Computed values

unsupported 4-cation-layer ZrO$_2$ (110) slab cleaved from the centrosymmetric orthorhombic Pbcn phase, 2 adsorbed H$_2$O per face per 39 Å² surface unit cell, indices based on a 5.0 × 5.6 × 5.2 Å unit cell / r2SCAN+rVV10 (remark: not checked against measurements; the Pbcn crystal isn't quite a minimum; the bare film is only metastable; it may have no barrier to the lower form; sensitive to the arrangement of H; only metastable) / change in ionisation energy from the bare film (from the bulk band edge, mean of both faces) 0.34 eV
low-cristobalite SiO$_2$(101) (single-silanol coverage: 4.9 nm⁻²), gain peak (mostly the scissor of CH2 bonded to C and O) in the infrared difference spectrum (after less before, reacting groups only, field normal to the surface, 20 cm-1 line width) of the step O-HfCl3* + glycol → O-HfCl2(OCH2CH2OH)* + HCl (earlier: HfCl4 binds at O-H and loses Cl as HCl), 1.6 nm² surface cell / r2SCAN+rVV10 (remark: not checked against measurements; the product may have lower forms) / infrared intensity gained (per cell, as that of one line of the same height) 6.8 km/mol
the gas-phase dissociative ionization e⁻ + CoCp(thf) → Co(thf)⁺ + Cp + 2 e⁻, thf: tetrahydrofuran / PBE0-D3(BJ)//ωB97X-D3(BJ) (remark: not checked against measurements) / thermochemical threshold energy at 0 K 9.10 eV
fifth transition state in the aqueous cleavage of the Si-N bond of Si(NH2)2(OH)-NHSiH3 (a cluster model of silicon nitride) by HF, 2 further explicit waters, etchant at 1 mol/L, associative path; at this point: H transfer / B3LYP-D4/C-PCM / Si-N distance (bond to the leaving group) 1.915 Å / magnitude of the imaginary frequency 562 cm-1
amorphous phase of In-Ga-Zn-O with 1:1:2 cation stoichiometry, Zn atom (bonded to 4 O at 1.96 to 2.03 Å), quenched structure 7, no defects / LAK on r2SCAN geometries (remark: such values missed their lab check; a learned potential made the glass) / quadrupole coupling C_Q of ⁶⁷Zn 15.2 MHz
P on Si's site with added H near the interface of HfO2/SiO2 on Si(001), 7.2 Å below the upper SiO$_2$/Si(001) interface (interface 1), in the Si / HSE06 (remark: one site in one model; a metastable level; the passivant doesn't stay bonded at the defect; this method missed its lab check) / transition level above valence band of Si (+2/+1) 0.42 eV / transition level above valence band of Si (+1/0) 0.18 eV
α-In$_2$Se$_3$-type monolayer of AlInS$_2$Se with S-Al-Se-In-S stacking from the bottom, polar form = fourfold metal below, reversed form = fourfold metal above, evaluated at the polar form's lattice / r2SCAN+rVV10 (remark: not checked against measurements) / calculated band gap 1.82 eV
Ti$_5$Si$_3$ (pentatitanium trisilicide) (P6$_3$/mcm), added Sn atom, kick-out configuration on an Si site / r2SCAN / magnetic moment of Sn 0 μB / relaxation volume 22.2 Å³ / shortest Sn-Ti distance 2.69 Å / shortest Sn-Si distance 3.02 Å
ZrN (100) surface, bare before adsorption, with 19.1 × 10¹⁴ S atoms/cm² adsorbed, 0.84 nm² supercell / r2SCAN+rVV10 (remark: a rebuilt layer, which a real surface needn't reach; from a provisional projection; the slab may be too thin) / mean ICOHP of the intact back bonds to N before the modification (surface Zr bonded to 1 S of the added atoms) -3.16 eV / mean ICOHP of the intact back bonds to N after the modification (surface Zr bonded to 1 S of the added atoms) -4.09 eV
reactant complex of the gas-phase ligand exchange CoCp2 + Al(CH3)3 → Co(CH3)Cp + Al(CH3)2Cp, multiplicity = 2 / ωB97M-V//ωB97X-D3(BJ) (remark: not checked against measurements) / enthalpy at 298 K relative to the separated reactants -40.2 kJ/mol
diamond (carbon), pair made of a substitutional nitrogen atom and a vacancy, in the energetically most favorable arrangement on its migration route / r2SCAN (remark: a rival form or path lies close; this method missed its lab check) / lowest principal value of the elastic dipole (positive if it expands the crystal) (charge -1, Fermi level at the valence band top) -4.1 eV / middle principal value of the elastic dipole (positive if it expands the crystal) (charge -1, Fermi level at the valence band top) -4.1 eV / highest principal value of the elastic dipole (positive if it expands the crystal) (charge -1, Fermi level at the valence band top) 7.9 eV
gas-phase insertion Si(CH3)3(N(CH3)2) + SiHCl → CH3N(CH3)Si(CH3)2SiHClCH3 / r2SCAN-D4//ωB97X-D3(BJ) / reaction enthalpy at 298 K -207.1 kJ/mol